Relaxed structures from a DFT study of interstitial Ni at the threading screw (c-type) dislocation in AlN (P63mc)

They can include metastable forms and reference structures, such as a clean host or a free molecule. Learned potentials proposed many of the starting structures, and made any amorphous part.

The defect in the perfect supercell (Al336N336Ni, charge -2), relaxed in r2SCAN:
673
Lattice="17.088 -18.8346 0 20.1949 18.8346 0 0 0 9.9566" pbc="T T T"
Ni 17.089 -18.503 1.439
N 15.537 -14.339 1.87
N 18.64 -14.338 1.87
N 21.77 -14.332 1.878
N 10.864 -11.651 1.884
N 13.973 -11.65 1.882
N 17.089 -11.652 1.889
N 20.205 -11.65 1.882
N 23.313 -11.65 1.885
N 9.318 -8.966 1.885
N 12.425 -8.964 1.886
N 15.535 -8.965 1.887
N 18.643 -8.965 1.888
N 21.753 -8.963 1.887
N 24.86 -8.964 1.887
N 7.77 -6.28 1.884
N 10.876 -6.277 1.886
N 13.983 -6.277 1.888
N 17.089 -6.277 1.889
N 20.196 -6.277 1.889
N 23.303 -6.276 1.888
N 26.408 -6.277 1.887
N 29.513 -6.281 1.884
N 6.224 -3.592 1.881
N 9.327 -3.588 1.884
N 12.432 -3.588 1.887
N 15.537 -3.588 1.889
N 18.642 -3.588 1.889
N 21.747 -3.587 1.889
N 24.852 -3.588 1.887
N 27.956 -3.589 1.885
N 31.059 -3.593 1.881
N 4.691 -0.9 1.87
N 7.784 -0.896 1.881
N 10.884 -0.897 1.885
N 13.987 -0.897 1.888
N 17.09 -0.898 1.889
N 20.193 -0.898 1.889
N 23.297 -0.897 1.888
N 26.399 -0.897 1.885
N 29.499 -0.897 1.88
N 32.592 -0.901 1.87
N 3.164 1.816 1.858
N 6.252 1.805 1.873
N 9.341 1.797 1.883
N 12.438 1.794 1.887
N 15.539 1.793 1.888
N 18.641 1.792 1.889
N 21.744 1.793 1.888
N 24.845 1.794 1.886
N 27.943 1.797 1.883
N 31.032 1.804 1.873
N 34.12 1.816 1.857
N 7.783 4.492 1.883
N 10.884 4.487 1.886
N 13.986 4.484 1.887
N 17.089 4.482 1.888
N 20.193 4.482 1.887
N 23.297 4.483 1.887
N 26.399 4.486 1.885
N 29.501 4.491 1.882
N 32.602 4.502 1.877
N 9.329 7.179 1.886
N 12.432 7.175 1.886
N 15.536 7.171 1.886
N 18.641 7.17 1.885
N 21.746 7.171 1.885
N 24.852 7.173 1.885
N 27.955 7.177 1.884
N 10.876 9.866 1.886
N 13.98 9.861 1.885
N 17.086 9.857 1.883
N 20.194 9.857 1.881
N 23.302 9.858 1.882
N 26.408 9.863 1.884
N 15.528 12.544 1.879
N 18.638 12.541 1.876
N 21.751 12.542 1.876
N 24.861 12.545 1.879
N 17.071 15.224 1.868
N 20.195 15.226 1.857
N 23.319 15.225 1.868
N 1.617 -0.929 1.954
N 35.666 -0.93 1.954
Al 13.978 -15.234 2.448
Al 20.198 -15.234 2.449
Al 4.694 0.896 2.446
Al 32.59 0.896 2.446
Al 12.422 -12.551 2.472
Al 15.529 -12.557 2.469
Al 18.647 -12.557 2.47
Al 21.754 -12.551 2.473
Al 10.872 -9.863 2.475
Al 13.979 -9.866 2.475
Al 17.088 -9.869 2.479
Al 20.197 -9.866 2.476
Al 23.305 -9.863 2.476
Al 26.411 -9.864 2.476
Al 9.319 -7.173 2.475
Al 12.427 -7.175 2.476
Al 15.535 -7.178 2.478
Al 18.642 -7.178 2.478
Al 21.75 -7.175 2.478
Al 24.857 -7.174 2.477
Al 27.964 -7.174 2.475
Al 4.663 -4.489 2.466
Al 7.768 -4.484 2.473
Al 10.875 -4.484 2.476
Al 13.982 -4.486 2.478
Al 17.088 -4.487 2.479
Al 20.195 -4.486 2.479
Al 23.302 -4.485 2.478
Al 26.409 -4.484 2.476
Al 29.515 -4.484 2.473
Al 3.135 -1.81 2.463
Al 6.222 -1.793 2.468
Al 9.325 -1.794 2.473
Al 12.43 -1.795 2.477
Al 15.536 -1.796 2.478
Al 18.642 -1.796 2.479
Al 21.747 -1.795 2.478
Al 24.853 -1.794 2.477
Al 27.958 -1.793 2.473
Al 31.061 -1.793 2.468
Al 34.148 -1.81 2.463
Al 7.782 0.897 2.47
Al 10.882 0.896 2.475
Al 13.985 0.895 2.478
Al 17.089 0.895 2.478
Al 20.194 0.896 2.478
Al 23.298 0.896 2.477
Al 26.401 0.897 2.475
Al 29.501 0.898 2.469
Al 6.221 3.59 2.469
Al 9.326 3.589 2.473
Al 12.431 3.587 2.476
Al 15.537 3.587 2.477
Al 18.642 3.587 2.477
Al 21.747 3.587 2.477
Al 24.852 3.588 2.475
Al 27.957 3.589 2.473
Al 31.063 3.59 2.468
Al 7.772 6.281 2.474
Al 10.877 6.279 2.476
Al 13.983 6.278 2.476
Al 17.089 6.278 2.476
Al 20.194 6.278 2.475
Al 23.3 6.279 2.475
Al 26.406 6.279 2.474
Al 29.512 6.28 2.473
Al 12.429 8.969 2.475
Al 15.535 8.968 2.474
Al 18.642 8.969 2.473
Al 21.748 8.97 2.472
Al 24.855 8.969 2.473
Al 27.961 8.97 2.474
Al 13.981 11.658 2.473
Al 17.087 11.659 2.469
Al 20.195 11.661 2.466
Al 23.302 11.659 2.469
Al 26.409 11.659 2.472
Al 15.532 14.345 2.466
Al 18.636 14.353 2.451
Al 21.754 14.353 2.451
Al 20.195 17.018 2.481
Al 17.088 -15.184 2.576
Al 1.682 0.949 2.615
Al 35.603 0.949 2.614
N 17.089 -16.975 2.733
N 13.965 -15.218 4.346
N 20.212 -15.218 4.347
N 4.723 0.893 4.342
N 32.56 0.892 4.342
N 12.415 -12.54 4.372
N 15.514 -12.517 4.37
N 18.663 -12.517 4.37
N 21.762 -12.539 4.372
N 10.87 -9.858 4.375
N 17.089 -9.856 4.378
N 23.308 -9.857 4.376
N 26.412 -9.863 4.376
N 13.974 -9.849 4.375
N 20.204 -9.849 4.375
N 9.322 -7.173 4.375
N 12.427 -7.169 4.376
N 15.535 -7.171 4.377
N 18.643 -7.17 4.378
N 21.751 -7.168 4.377
N 24.856 -7.172 4.377
N 27.96 -7.176 4.375
N 4.677 -4.503 4.367
N 7.776 -4.487 4.372
N 10.879 -4.484 4.375
N 13.984 -4.483 4.377
N 17.089 -4.484 4.378
N 20.195 -4.483 4.378
N 23.3 -4.482 4.377
N 26.404 -4.485 4.376
N 29.507 -4.489 4.373
N 3.163 -1.838 4.359
N 6.236 -1.799 4.369
N 9.334 -1.795 4.373
N 12.435 -1.795 4.376
N 15.538 -1.795 4.378
N 18.642 -1.795 4.378
N 21.745 -1.794 4.378
N 24.848 -1.794 4.376
N 27.949 -1.796 4.373
N 31.047 -1.8 4.369
N 34.12 -1.839 4.359
N 7.798 0.896 4.369
N 10.89 0.896 4.375
N 13.989 0.895 4.377
N 17.09 0.895 4.378
N 20.193 0.895 4.378
N 23.295 0.895 4.377
N 26.394 0.896 4.374
N 29.486 0.896 4.369
N 6.231 3.595 4.369
N 9.333 3.59 4.373
N 12.435 3.587 4.376
N 15.538 3.585 4.377
N 18.641 3.585 4.377
N 21.745 3.585 4.377
N 24.848 3.587 4.375
N 27.95 3.589 4.373
N 31.053 3.594 4.368
N 7.777 6.285 4.374
N 10.88 6.279 4.375
N 13.983 6.276 4.376
N 17.088 6.274 4.376
N 20.194 6.274 4.375
N 23.299 6.275 4.375
N 26.404 6.278 4.374
N 29.507 6.283 4.373
N 12.427 8.966 4.375
N 15.533 8.963 4.374
N 18.64 8.963 4.372
N 21.748 8.963 4.372
N 24.856 8.964 4.373
N 27.961 8.969 4.374
N 17.082 11.648 4.369
N 20.194 11.65 4.366
N 23.307 11.649 4.368
N 13.974 11.651 4.372
N 26.415 11.653 4.372
N 15.518 14.331 4.367
N 18.628 14.332 4.352
N 21.761 14.333 4.352
N 20.195 17.008 4.362
N 17.089 -15.073 4.473
N 1.699 0.85 4.492
N 35.585 0.85 4.492
Al 17.089 -17.017 4.704
Al 1.587 -0.949 4.921
Al 35.697 -0.949 4.92
Al 20.195 15.225 4.937
Al 15.51 -14.312 4.99
Al 18.666 -14.312 4.99
Al 21.758 -14.342 4.956
Al 10.868 -11.655 4.963
Al 17.088 -11.664 4.961
Al 23.309 -11.655 4.964
Al 13.972 -11.647 4.965
Al 20.205 -11.647 4.965
Al 9.318 -8.966 4.964
Al 12.424 -8.964 4.965
Al 15.534 -8.97 4.966
Al 18.642 -8.97 4.966
Al 21.753 -8.964 4.966
Al 24.859 -8.966 4.966
Al 7.766 -6.277 4.963
Al 10.873 -6.276 4.965
Al 13.981 -6.279 4.966
Al 17.088 -6.28 4.967
Al 20.195 -6.279 4.967
Al 23.304 -6.277 4.967
Al 26.41 -6.277 4.965
Al 29.517 -6.277 4.963
Al 6.214 -3.587 4.959
Al 9.321 -3.587 4.963
Al 12.429 -3.589 4.966
Al 15.535 -3.59 4.967
Al 18.642 -3.59 4.968
Al 21.748 -3.589 4.967
Al 24.855 -3.587 4.966
Al 27.962 -3.587 4.963
Al 31.069 -3.587 4.959
Al 4.669 -0.897 4.956
Al 7.774 -0.897 4.961
Al 10.878 -0.898 4.965
Al 13.984 -0.898 4.967
Al 17.089 -0.899 4.968
Al 20.194 -0.898 4.968
Al 23.3 -0.898 4.967
Al 26.405 -0.897 4.964
Al 29.51 -0.897 4.96
Al 32.615 -0.897 4.955
Al 3.191 1.818 4.953
Al 6.24 1.794 4.958
Al 9.334 1.795 4.963
Al 12.434 1.793 4.966
Al 15.537 1.793 4.967
Al 18.642 1.793 4.967
Al 21.746 1.793 4.967
Al 24.849 1.794 4.965
Al 27.95 1.795 4.963
Al 31.044 1.794 4.957
Al 34.092 1.819 4.952
Al 7.775 4.487 4.962
Al 10.879 4.485 4.965
Al 13.984 4.484 4.966
Al 17.089 4.484 4.966
Al 20.194 4.484 4.966
Al 23.299 4.485 4.965
Al 26.404 4.485 4.964
Al 29.509 4.487 4.961
Al 32.614 4.493 4.956
Al 9.325 7.177 4.965
Al 12.43 7.175 4.965
Al 15.536 7.175 4.965
Al 18.642 7.175 4.964
Al 21.747 7.176 4.964
Al 24.853 7.175 4.964
Al 27.959 7.177 4.964
Al 10.876 9.867 4.965
Al 13.981 9.865 4.964
Al 17.088 9.864 4.962
Al 20.195 9.866 4.96
Al 23.302 9.865 4.961
Al 26.408 9.865 4.963
Al 15.532 12.552 4.961
Al 18.639 12.554 4.954
Al 21.75 12.555 4.953
Al 24.858 12.552 4.96
Al 17.077 15.233 4.96
Al 23.313 15.233 4.96
N 17.088 -17.035 6.711
N 1.56 -0.955 6.789
N 35.723 -0.956 6.788
N 3.203 1.848 6.801
N 34.08 1.847 6.801
N 20.195 15.19 6.815
N 15.504 -14.334 6.878
N 18.673 -14.334 6.878
N 21.774 -14.33 6.856
N 17.089 -11.659 6.864
N 10.864 -11.649 6.862
N 13.975 -11.649 6.866
N 20.203 -11.649 6.867
N 23.314 -11.649 6.864
N 9.317 -8.965 6.864
N 12.425 -8.963 6.865
N 15.535 -8.966 6.866
N 18.643 -8.966 6.866
N 21.753 -8.963 6.867
N 24.86 -8.964 6.865
N 7.769 -6.278 6.863
N 10.875 -6.276 6.865
N 13.983 -6.277 6.867
N 17.089 -6.277 6.867
N 20.195 -6.277 6.867
N 23.303 -6.276 6.867
N 26.409 -6.277 6.865
N 29.514 -6.279 6.863
N 6.218 -3.589 6.858
N 9.325 -3.588 6.863
N 12.431 -3.588 6.866
N 15.537 -3.588 6.867
N 18.642 -3.588 6.868
N 21.747 -3.587 6.867
N 24.853 -3.587 6.866
N 27.958 -3.589 6.863
N 31.064 -3.59 6.858
N 4.667 -0.893 6.857
N 7.777 -0.897 6.861
N 10.882 -0.897 6.864
N 13.986 -0.898 6.867
N 17.09 -0.898 6.868
N 20.194 -0.898 6.867
N 23.298 -0.898 6.867
N 26.402 -0.898 6.864
N 29.506 -0.898 6.86
N 32.617 -0.893 6.857
N 6.247 1.799 6.856
N 9.34 1.796 6.862
N 12.438 1.794 6.865
N 15.539 1.793 6.867
N 18.641 1.792 6.867
N 21.744 1.793 6.866
N 24.846 1.794 6.865
N 27.944 1.796 6.862
N 31.037 1.799 6.856
N 7.784 4.492 6.861
N 10.884 4.487 6.864
N 13.986 4.484 6.866
N 17.089 4.482 6.866
N 20.193 4.482 6.866
N 23.297 4.483 6.865
N 26.399 4.485 6.863
N 29.5 4.491 6.86
N 32.598 4.505 6.855
N 9.329 7.179 6.864
N 12.432 7.175 6.865
N 15.535 7.171 6.864
N 18.641 7.17 6.864
N 21.746 7.17 6.863
N 24.852 7.173 6.863
N 27.955 7.178 6.863
N 10.877 9.867 6.865
N 13.981 9.862 6.864
N 17.086 9.857 6.861
N 20.194 9.856 6.859
N 23.303 9.858 6.86
N 26.408 9.864 6.863
N 15.53 12.549 6.86
N 18.636 12.538 6.852
N 21.753 12.538 6.852
N 24.859 12.55 6.86
N 17.081 15.233 6.859
N 23.308 15.234 6.859
Al 1.595 0.896 7.211
Al 35.688 0.896 7.21
Al 17.088 -15.279 7.374
Al 6.207 -1.789 7.448
Al 31.077 -1.789 7.448
Al 29.505 0.897 7.45
Al 6.222 3.589 7.446
Al 31.062 3.589 7.445
Al 17.087 11.658 7.448
Al 20.195 11.659 7.444
Al 23.302 11.658 7.448
Al 18.642 14.345 7.441
Al 21.748 14.345 7.441
Al 20.195 17.01 7.381
Al 13.962 -15.243 7.453
Al 20.215 -15.243 7.454
Al 12.422 -12.551 7.451
Al 15.532 -12.561 7.463
Al 18.645 -12.561 7.463
Al 21.755 -12.551 7.452
Al 10.871 -9.862 7.454
Al 13.98 -9.866 7.456
Al 17.088 -9.874 7.454
Al 20.197 -9.866 7.457
Al 23.305 -9.863 7.455
Al 26.412 -9.864 7.455
Al 9.319 -7.172 7.453
Al 12.427 -7.175 7.455
Al 15.535 -7.179 7.456
Al 18.641 -7.179 7.457
Al 21.749 -7.175 7.457
Al 24.858 -7.173 7.455
Al 27.965 -7.173 7.454
Al 4.657 -4.481 7.451
Al 7.764 -4.481 7.451
Al 10.873 -4.484 7.454
Al 13.981 -4.487 7.456
Al 17.088 -4.487 7.457
Al 20.195 -4.487 7.457
Al 23.302 -4.484 7.456
Al 26.411 -4.483 7.454
Al 29.52 -4.481 7.451
Al 3.087 -1.784 7.462
Al 9.321 -1.794 7.453
Al 12.429 -1.795 7.455
Al 15.536 -1.796 7.457
Al 18.642 -1.796 7.457
Al 21.748 -1.795 7.457
Al 24.854 -1.794 7.455
Al 27.963 -1.793 7.452
Al 34.197 -1.784 7.462
Al 4.673 0.904 7.451
Al 7.779 0.897 7.45
Al 10.881 0.896 7.454
Al 13.985 0.895 7.456
Al 17.089 0.895 7.457
Al 20.194 0.895 7.457
Al 23.299 0.896 7.456
Al 26.402 0.897 7.454
Al 32.611 0.904 7.451
Al 9.327 3.588 7.452
Al 12.431 3.587 7.455
Al 15.536 3.587 7.456
Al 18.642 3.587 7.456
Al 21.747 3.587 7.455
Al 24.852 3.588 7.454
Al 27.957 3.588 7.451
Al 7.772 6.28 7.453
Al 10.877 6.279 7.454
Al 13.983 6.278 7.455
Al 17.089 6.278 7.454
Al 20.194 6.278 7.454
Al 23.3 6.278 7.453
Al 26.406 6.279 7.453
Al 29.512 6.28 7.452
Al 12.429 8.97 7.454
Al 15.535 8.968 7.453
Al 18.641 8.969 7.451
Al 21.748 8.969 7.451
Al 24.855 8.969 7.452
Al 27.96 8.971 7.453
Al 13.982 11.661 7.452
Al 26.407 11.661 7.452
Al 15.538 14.353 7.451
N 1.711 0.91 9.04
N 35.571 0.909 9.039
N 20.195 16.941 9.229
N 17.088 -15.301 9.299
N 13.959 -15.233 9.349
N 20.218 -15.232 9.35
N 12.419 -12.546 9.35
N 4.662 -4.485 9.348
N 6.219 -1.794 9.346
N 31.064 -1.795 9.346
N 4.702 0.902 9.347
N 7.791 0.897 9.348
N 29.493 0.897 9.348
N 32.582 0.902 9.346
N 6.231 3.596 9.346
N 31.053 3.595 9.345
N 17.082 11.647 9.347
N 20.194 11.647 9.345
N 23.307 11.648 9.347
N 15.532 14.349 9.348
N 18.633 14.323 9.338
N 21.757 14.323 9.338
N 15.537 -12.563 9.358
N 18.64 -12.562 9.359
N 21.759 -12.546 9.351
N 10.871 -9.86 9.353
N 13.981 -9.864 9.355
N 17.089 -9.867 9.354
N 20.197 -9.864 9.355
N 23.307 -9.859 9.354
N 26.412 -9.863 9.354
N 9.321 -7.173 9.353
N 12.429 -7.173 9.355
N 15.536 -7.175 9.356
N 18.642 -7.175 9.356
N 21.749 -7.173 9.356
N 24.856 -7.172 9.355
N 27.962 -7.175 9.354
N 7.771 -4.484 9.351
N 10.878 -4.484 9.354
N 13.984 -4.485 9.356
N 17.089 -4.485 9.357
N 20.195 -4.485 9.357
N 23.3 -4.484 9.356
N 26.406 -4.484 9.354
N 29.512 -4.486 9.351
N 3.083 -1.779 9.353
N 9.328 -1.794 9.352
N 12.433 -1.795 9.355
N 15.538 -1.795 9.356
N 18.642 -1.795 9.357
N 21.746 -1.795 9.356
N 24.85 -1.795 9.355
N 27.955 -1.795 9.351
N 34.2 -1.78 9.353
N 10.887 0.896 9.353
N 13.988 0.895 9.355
N 17.09 0.895 9.356
N 20.193 0.895 9.356
N 23.295 0.895 9.355
N 26.396 0.896 9.352
N 9.333 3.59 9.352
N 12.434 3.587 9.354
N 15.537 3.585 9.355
N 18.641 3.585 9.355
N 21.745 3.585 9.355
N 24.849 3.586 9.354
N 27.951 3.589 9.351
N 7.776 6.284 9.352
N 10.88 6.28 9.354
N 13.983 6.276 9.354
N 17.088 6.274 9.354
N 20.194 6.274 9.354
N 23.299 6.275 9.353
N 26.404 6.278 9.352
N 29.508 6.283 9.351
N 12.428 8.968 9.354
N 15.532 8.963 9.352
N 18.64 8.962 9.351
N 21.748 8.962 9.35
N 24.856 8.964 9.351
N 27.96 8.97 9.352
N 13.979 11.657 9.351
N 26.41 11.658 9.351
Al 17.087 -17.238 9.622
Al 15.557 -14.397 9.921
Al 18.619 -14.398 9.921
Al 21.754 -14.349 9.937
Al 10.872 -11.657 9.941
Al 13.984 -11.671 9.94
Al 17.088 -11.674 9.945
Al 20.192 -11.671 9.941
Al 23.305 -11.658 9.942
Al 9.319 -8.966 9.942
Al 12.428 -8.972 9.943
Al 15.536 -8.976 9.944
Al 18.641 -8.976 9.944
Al 21.748 -8.972 9.944
Al 24.858 -8.967 9.944
Al 7.764 -6.275 9.94
Al 10.873 -6.278 9.943
Al 13.982 -6.281 9.945
Al 17.088 -6.282 9.945
Al 20.195 -6.282 9.946
Al 23.302 -6.279 9.945
Al 26.411 -6.277 9.943
Al 29.519 -6.275 9.941
Al 6.207 -3.582 9.936
Al 9.319 -3.587 9.941
Al 12.428 -3.589 9.944
Al 15.535 -3.59 9.946
Al 18.641 -3.59 9.946
Al 21.748 -3.589 9.946
Al 24.856 -3.588 9.944
Al 27.965 -3.586 9.941
Al 31.076 -3.582 9.936
Al 4.634 -0.894 9.925
Al 7.763 -0.896 9.937
Al 10.875 -0.898 9.942
Al 13.983 -0.899 9.945
Al 17.089 -0.899 9.946
Al 20.194 -0.899 9.946
Al 23.301 -0.898 9.945
Al 26.408 -0.897 9.942
Al 29.521 -0.896 9.936
Al 32.649 -0.895 9.925
Al 1.418 -0.778 9.913
Al 35.866 -0.778 9.913
Al 3.097 1.779 9.882
Al 6.228 1.797 9.933
Al 9.33 1.794 9.941
Al 12.433 1.793 9.944
Al 15.537 1.793 9.945
Al 18.642 1.793 9.946
Al 21.746 1.793 9.945
Al 24.851 1.794 9.944
Al 27.954 1.794 9.94
Al 31.055 1.797 9.933
Al 34.187 1.779 9.882
Al 7.773 4.487 9.94
Al 10.879 4.485 9.943
Al 13.984 4.484 9.944
Al 17.089 4.484 9.945
Al 20.194 4.484 9.944
Al 23.3 4.485 9.944
Al 26.405 4.485 9.942
Al 29.511 4.487 9.939
Al 32.617 4.486 9.936
Al 9.324 7.177 9.943
Al 12.43 7.176 9.943
Al 15.535 7.175 9.943
Al 18.642 7.175 9.942
Al 21.748 7.175 9.942
Al 24.854 7.175 9.942
Al 27.96 7.177 9.941
Al 10.877 9.868 9.943
Al 13.983 9.868 9.942
Al 17.087 9.865 9.94
Al 20.195 9.865 9.938
Al 23.302 9.865 9.939
Al 26.407 9.868 9.941
Al 15.539 12.563 9.937
Al 18.639 12.553 9.933
Al 21.75 12.553 9.933
Al 24.851 12.563 9.936
Al 20.195 15.24 9.903
Al 17.105 15.273 9.926
Al 23.285 15.273 9.926
